amorphous Al<sub>2</sub>O<sub>3</sub> sandwiched between TaN(001) electrodes with 4.8 additional O atoms/nm², N vacancy (4.4 Å into the electrode from the electrode's outer plane; nearest its centre are Ta at 1.8 Å, Ta at 1.9 Å and Ta at 2.1 Å) in a stack / PBEsol on r2SCAN geometries (remark: atoms' shifts narrowly missed their lab check; one small model of the interface; the stack has a lower, rebuilt form) / defect-induced ΔE<sub>B</sub>(N 1s) (initial state, one atom 3.0 Å from the defect center, higher of 2 distinct values there) 0.06 eV / defect-induced ΔE<sub>B</sub>(N 1s) (initial state, one atom 3.1 Å from the defect center, 3rd highest of 3 distinct values there) -0.18 eV / change in N 1s binding energy on introducing the defect (initial-state model, single-atom value, 2nd highest among 3 kinds of site 3.1 Å from the defect centre) 0.00 eV / initial-state ΔBE(N 1s) due to the defect (single atom, highest ΔBE of 3 site types 3.1 Å from defect center) 0.21 eV / change in N 1s binding energy on introducing the defect (initial-state model, 2-atom average for the lower-valued of 2 kinds of site 3.2 Å from the defect centre) -0.31 eV / defect-induced ΔE<sub>B</sub>(N 1s) (initial state, one atom 3.2 Å from the defect center, higher of 2 distinct values there) -0.24 eV
otherwise clean InN(10-10), reaction Ga(CH3)2* + H* → GaCH3* + CH4(g) (elimination from an adsorbed fragment; the group's CH3 leaves with the other site's H) at two bonded surface atoms (In-H and N-Ga(CH3)2), 1.61 nm² cell / HSE06-D3(BJ)//r2SCAN+rVV10 (remark: not checked against measurements; a carrier lies partly on the slab's underside; its electronic state is in doubt; the surface rearranged as it relaxed) / reaction energy including product desorption 0.65 eV / reaction energy to the adsorbed products, before desorption 0.38 eV / ΔE<sub>des</sub> of the gaseous product 0.26 eV